gaseous Al(EtCp)⁺, doublet, cation of: (ethylcyclopentadienyl)aluminium
functional: ωB97X-D3(BJ)
shortest centre–ligand Al–C bond distance: 2.122 Å
largest Al–C separation between centre and ligand: 2.150 Å

gaseous AlMe2Cl(C2H4)
functional: PBE0-D3(BJ)
r_min(Al–C), centre to ligand: 1.954 Å
longest aluminum-carbon distance from centre to ligand: 2.590 Å
Al-Cl bond length (central atom to ligand): 2.144 Å
IAO atomic charge at the Al center: 1.06 e
Bader charge of the central Al atom: 2.33 e

gaseous Al(allyl)2⁺, singlet, cation of: bis(allyl)aluminium
functional: ωB97X-D3(BJ)
shortest centre–ligand Al–C bond distance: 1.936 Å
largest Al–C separation between centre and ligand: 2.265 Å
allyl-Al-allyl angle: 144 degrees

gaseous AlMe3(C2H4)⁺, doublet, cation of: (ethylene)trimethylaluminium
functional: ωB97X-D3(BJ)
shortest centre–ligand Al–C bond distance: 1.926 Å
largest Al–C separation between centre and ligand: 2.504 Å
smallest ∠(C–Al–C): 100 degrees
∠(C–Al–C)_max: 142 degrees
smallest C-Al-C2H4 angle: 102 degrees
largest C-Al-C2H4 angle: 104 degrees

gaseous AlMe(iPr), name: isopropyl(methyl)aluminium
functional: ωB97X-D3(BJ)
shortest centre–ligand Al–C bond distance: 1.971 Å
largest Al–C separation between centre and ligand: 1.988 Å
C–Al–C angle: 116 degrees

gaseous AlMe3(OMe2)⁻, doublet, in loosely held pieces, anion of: (dimethyl ether)trimethylaluminium
functional: ωB97X-D3(BJ)
minimum Al-C distance: 2.009 Å
aluminum–oxygen distance: 1.795 Å

gaseous Al(EtCp)I2
functional: PBE0-D3(BJ)
shortest Al-C coordination bond length, central Al to ligand C: 2.200 Å
maximum aluminum-carbon bond distance, central atom to ligand: 2.239 Å
Al-I bond length (central atom to ligand): 2.517 Å
IAO atomic charge at the Al center: 0.76 e
Bader charge on the central Al: 2.27 e

gaseous [Al(vinyl)3]2
functional: PBE0-D3(BJ)
r_min(Al–C), centre to ligand: 1.957 Å
longest aluminum-carbon distance from centre to ligand: 2.125 Å
IAO atomic charge at the Al center: 0.97 e
Bader charge of the central Al atom: 2.34 e
central atom–central atom distance: 2.613 Å

gaseous AlMe3(NH3)⁺, doublet, cation of: amminetrimethylaluminium
functional: ωB97X-D3(BJ)
shortest centre–ligand Al–C bond distance: 1.931 Å
largest Al–C separation between centre and ligand: 2.338 Å
aluminum–nitrogen distance: 2.021 Å
smallest ∠(C–Al–C): 99 degrees
∠(C–Al–C)_max: 137 degrees
C-Al-N bond angle (min.): 99 degrees

gaseous AlMe3(NHMe2)⁺, doublet, cation of: (dimethylamine)trimethylaluminium
functional: ωB97X-D3(BJ)
shortest centre–ligand Al–C bond distance: 1.937 Å
largest Al–C separation between centre and ligand: 2.351 Å
aluminum–nitrogen distance: 1.989 Å
smallest ∠(C–Al–C): 98 degrees
∠(C–Al–C)_max: 134 degrees
C-Al-N bond angle (min.): 101 degrees

gaseous AlMe2(vinyl)⁺, doublet, cation of: dimethyl(vinyl)aluminium
functional: ωB97X-D3(BJ)
shortest centre–ligand Al–C bond distance: 1.915 Å
largest Al–C separation between centre and ligand: 2.141 Å
smallest ∠(C–Al–C): 106 degrees
∠(C–Al–C)_max: 145 degrees

gaseous Al(MeCp)Me2⁺, doublet, cation of: dimethyl(methylcyclopentadienyl)aluminium
functional: ωB97X-D3(BJ)
shortest centre–ligand Al–C bond distance: 1.938 Å
largest Al–C separation between centre and ligand: 2.625 Å
C–Al–C angle: 127 degrees
smallest C-Al-MeCp angle: 109 degrees
largest C-Al-MeCp angle: 124 degrees

gaseous AlMe3⁺, doublet, cation of: trimethylaluminium (TMA)
functional: ωB97X-D3(BJ)
shortest centre–ligand Al–C bond distance: 1.916 Å
largest Al–C separation between centre and ligand: 2.276 Å
smallest ∠(C–Al–C): 104 degrees
∠(C–Al–C)_max: 152 degrees

gaseous AlMeCl2(C2H4)
functional: PBE0-D3(BJ)
r_min(Al–C), centre to ligand: 1.938 Å
longest aluminum-carbon distance from centre to ligand: 2.594 Å
Al-Cl bond length (central atom to ligand): 2.119 Å
IAO atomic charge at the Al center: 1.03 e
Bader charge of the central Al atom: 2.36 e

gaseous Al(EtCp)Me⁺, singlet, cation of: (ethylcyclopentadienyl)(methyl)aluminium
functional: ωB97X-D3(BJ)
shortest centre–ligand Al–C bond distance: 1.909 Å
largest Al–C separation between centre and ligand: 2.136 Å
C-Al-EtCp angle: 180 degrees

gaseous AlMe3(CO), name: carbonyltrimethylaluminium
functional: ωB97X-D3(BJ)
shortest centre–ligand Al–C bond distance: 1.968 Å
largest Al–C separation between centre and ligand: 2.298 Å
smallest ∠(C–Al–C): 96 degrees
∠(C–Al–C)_max: 119 degrees